Computed values

| crystal | space group | case | theory | remark | result |
|---|---|---|---|---|---|
| monoclinic Sn$_{3}$Ba$_{2}$S$_{8}$ | C2/m, monoclinic | - | B3PW91 | - | calculated largest eigenvalue gap in the neighborhood of the Fermi level 2.335 eV; calculated E$_{gap}$ (HOMO-LUMO) 2.335 eV |
| ScCu2InO4 | C2/m | Ag substituting for Cu (site 2 of 3), 1 in 8 | r2SCAN | - | calculated largest eigenvalue gap in the neighborhood of the Fermi level 1.433 eV; calculated E$_{gap}$ (HOMO-LUMO) 1.433 eV |
| orthorhombic ReMo$_{2}$NbTe$_{8}$ | Pmm2, orthorhombic | As$_{\mathrm{Te}}$ center (site 4 of 4), 1-in-32 replacement | HSE06 | - | calculated largest eigenvalue gap in the neighborhood of the Fermi level 0.657 eV; calculated E$_{gap}$ (HOMO-LUMO) 0.000 eV |
| Zr2Ni2GaSb | Fdd2 | Sc substituting for Zr, 1 in 8 | r2SCAN | - | calculated largest eigenvalue gap in the neighborhood of the Fermi level 0.605 eV; calculated E$_{gap}$ (HOMO-LUMO) 0.000 eV |
| monoclinic ordered Ga$_{3.5}$Al$_{0.5}$N$_{3}$P | Pm, monoclinic | Al$_{\mathrm{Ga}}^{0}$ center (site 5 of 5), 32-atom supercell | HSE06 | - | calculated largest eigenvalue gap in the neighborhood of the Fermi level 0.584 eV; calculated E$_{gap}$ (HOMO-LUMO) 0.584 eV |
| orthorhombic Al$_{2}$MgO$_{4}$ | Cmcm, orthorhombic | substitutional vanadium on the Mg site, 1-in-10 replacement | PBEsol | doubtful | calculated largest eigenvalue gap in the neighborhood of the Fermi level 3.526 eV |
| monoclinic Ga$_{2}$CuAgSe$_{2}$Te$_{2}$ | C2, monoclinic | Sb$_{\mathrm{Te}}$ center, 1-in-10 replacement | r2SCAN | - | calculated largest eigenvalue gap in the neighborhood of the Fermi level 0.438 eV; calculated E$_{gap}$ (HOMO-LUMO) 0.000 eV |
| tetragonal Al$_{2}$MgSe$_{4}$ | P$\bar{4}$2m, tetragonal | In$_{\mathrm{Al}}$ center, 1-in-8 replacement | GW (G₀W₀@r²SCAN) | - | calculated largest eigenvalue gap in the neighborhood of the Fermi level 3.341 eV; calculated E$_{gap}$ (HOMO-LUMO) 3.341 eV |